Calculated properties

## gaseous Ru(allyl)Br(CO)2, name: (allyl)bromodicarbonylruthenium
r2SCAN-D4//ωB97X-D3(BJ) results
remark: not checked against measurements
vertical ionisation energy (VIE): 8.25 eV
adiabatic IP: 8.06 eV
vertical first electron affinity: 1.44 eV
adiabatic electron affinity EA_ad: 2.08 eV
vertical photodetachment energy of the anion: 2.50 eV

## gaseous ZnHBr, name: bromohydridozinc
B2GP-PLYP-D3(BJ)//ωB97X-D3(BJ) results
remark: not checked against measurements
vertical ionisation energy (VIE): 10.65 eV
adiabatic IP: 10.47 eV
adiabatic electron affinity EA_ad: 0.32 eV
vertical photodetachment energy of the anion: 1.40 eV

## gaseous BMe(NH3), name: ammine(methyl)boron
B2GP-PLYP-D3(BJ)//ωB97X-D3(BJ) results
remark: not checked against measurements
vertical ionisation energy (VIE): 6.16 eV
adiabatic IP: 5.70 eV

## gaseous AlMe2(CH2Ph), name: (benzyl)dimethylaluminium
r2SCAN-D4//ωB97X-D3(BJ) results
remark: this method's mean absolute error is over its lab check's limit
vertical ionisation energy (VIE): 7.84 eV

## gaseous Pt(PF3), name: (trifluorophosphine)platinum
PBE0-D3(BJ)//ωB97X-D3(BJ) results
remark: not checked against measurements
vertical ionisation energy (VIE): 8.98 eV
adiabatic IP: 8.65 eV
vertical first electron affinity: 1.12 eV
adiabatic electron affinity EA_ad: 1.30 eV
vertical photodetachment energy of the anion: 1.49 eV

## gaseous Cd(OH)2, name: dihydroxocadmium
B2GP-PLYP-D3(BJ)//ωB97X-D3(BJ) results
remark: not checked against measurements
vertical ionisation energy (VIE): 10.78 eV
adiabatic IP: 10.40 eV
vertical first electron affinity: 0.16 eV
adiabatic electron affinity EA_ad: 0.67 eV
vertical photodetachment energy of the anion: 1.53 eV

## gaseous ZrS2, name: zirconium disulfide
r2SCAN-D4//ωB97X-D3(BJ) results
remark: not checked against measurements
vertical ionisation energy (VIE): 8.23 eV
adiabatic IP: 7.97 eV
vertical first electron affinity: 2.01 eV
adiabatic electron affinity EA_ad: 2.12 eV
vertical photodetachment energy of the anion: 2.18 eV

## gaseous cod, name: 1,5-cyclooctadiene
PBE0-D3(BJ)//ωB97X-D3(BJ) results
vertical ionisation energy (VIE): 8.61 eV
adiabatic IP: 8.34 eV

## gaseous MoO(OMe)2, name: dimethoxooxomolybdenum
PBE0-D3(BJ)//ωB97X-D3(BJ) results
remark: not checked against measurements; a ground state's spin is unsure
vertical ionisation energy (VIE): 7.13 eV
adiabatic IP: 7.03 eV
vertical first electron affinity: 0.41 eV
adiabatic electron affinity EA_ad: 1.07 eV

## gaseous BiBr3, name: bismuth tribromide
r2SCAN-D4//ωB97X-D3(BJ) results
remark: not checked against measurements
vertical ionisation energy (VIE): 9.74 eV
adiabatic IP: 9.57 eV
vertical first electron affinity: 1.64 eV
adiabatic electron affinity EA_ad: 2.49 eV
vertical photodetachment energy of the anion: 3.64 eV

## gaseous SCl3, name: sulfur trichloride
ωB97M-V//ωB97X-D3(BJ) results
remark: not checked against measurements
vertical ionisation energy (VIE): 9.44 eV
vertical first electron affinity: 2.78 eV
vertical photodetachment energy of the anion: 4.47 eV

## gaseous ZrF4(AsH3), name: (arsine)tetrafluorozirconium
PBE0-D3(BJ)//ωB97X-D3(BJ) results
remark: not checked against measurements
vertical ionisation energy (VIE): 11.26 eV
ionization energy (adiabatic, cation in loosely held pieces): 9.51 eV
adiabatic electron affinity EA_ad: 0.49 eV
vertical photodetachment energy of the anion: 1.46 eV

## gaseous WSCl, name: chlorosulfidotungsten
CCSD(T)//ωB97X-D3(BJ) results
remark: not checked against measurements; spin-contaminated
vertical ionisation energy (VIE): 8.93 eV

## gaseous Mo(cod), name: (1,5-cyclooctadiene)molybdenum
r2SCAN-D4//ωB97X-D3(BJ) results
remark: not checked against measurements
vertical ionisation energy (VIE): 6.36 eV
vertical first electron affinity: 0.48 eV

## gaseous Rh(iPr-amd), name: (N,N'-diisopropylacetamidinato)rhodium
B2GP-PLYP-D3(BJ)//ωB97X-D3(BJ) results
remark: not checked against measurements; a ground state's spin is unsure; spin-contaminated
vertical ionisation energy (VIE): 6.36 eV

## gaseous NCl3, name: nitrogen trichloride
r2SCAN-D4//ωB97X-D3(BJ) results
remark: this method's mean absolute error is over its lab check's limit
vertical ionisation energy (VIE): 10.12 eV

## gaseous MoHF3, name: trifluorohydridomolybdenum
r2SCAN-D4//ωB97X-D3(BJ) results
remark: not checked against measurements
vertical ionisation energy (VIE): 9.64 eV
adiabatic IP: 9.34 eV
vertical first electron affinity: 0.30 eV
adiabatic electron affinity EA_ad: 1.31 eV
vertical photodetachment energy of the anion: 2.29 eV

## gaseous Ru(CO)4(PMe3), name: tetracarbonyl(trimethylphosphine)ruthenium
r2SCAN-D4//ωB97X-D3(BJ) results
remark: not checked against measurements
vertical ionisation energy (VIE): 7.73 eV
adiabatic IP: 6.84 eV

## gaseous AlCl(OSiMe3), name: chloro(trimethylsiloxo)aluminium
CCSD(T)//ωB97X-D3(BJ) results
remark: not checked against measurements
vertical ionisation energy (VIE): 8.39 eV
adiabatic ionization potential with rearrangement of the cation: 6.82 eV
vertical first electron affinity: 1.56 eV
adiabatic electron affinity EA_ad: 2.11 eV
vertical photodetachment energy of the anion: 2.68 eV

## gaseous HfCpF, name: (cyclopentadienyl)fluorohafnium
PBE0-D3(BJ)//ωB97X-D3(BJ) results
remark: not checked against measurements; not a one-electron transition, so may not be a spectrum's first strong band
vertical ionisation energy (VIE): 6.93 eV

## gaseous TaCl3Br2, name: dibromotrichlorotantalum
B2GP-PLYP-D3(BJ)//ωB97X-D3(BJ) results
remark: not checked against measurements
vertical ionisation energy (VIE): 10.62 eV
adiabatic ionization potential with rearrangement of the cation: 9.48 eV
vertical first electron affinity: 2.24 eV
adiabatic electron affinity EA_ad: 2.53 eV
vertical photodetachment energy of the anion: 2.74 eV

## gaseous SnCl4(SMe2), name: tetrachloro(dimethyl sulfide)tin
B2GP-PLYP-D3(BJ)//ωB97X-D3(BJ) results
remark: not checked against measurements
vertical ionisation energy (VIE): 10.00 eV
ionization energy (adiabatic, cation in loosely held pieces): 8.68 eV
vertical first electron affinity: 1.17 eV
adiabatic electron affinity EA_ad: 2.28 eV
vertical photodetachment energy of the anion: 3.23 eV

## gaseous Ta(NtBu)(NMe2)2, name: (tert-butylimido)bis(dimethylamido)tantalum
B2GP-PLYP-D3(BJ)//ωB97X-D3(BJ) results
remark: not checked against measurements
vertical ionisation energy (VIE): 6.25 eV
adiabatic IP: 5.67 eV
vertical first electron affinity: 0.47 eV
adiabatic electron affinity EA_ad: 0.54 eV
vertical photodetachment energy of the anion: 0.55 eV

## gaseous FeS, name: iron monosulfide
ωB97M-V//ωB97X-D3(BJ) results
remark: not checked against measurements
vertical ionisation energy (VIE): 8.17 eV
vertical first electron affinity: 1.65 eV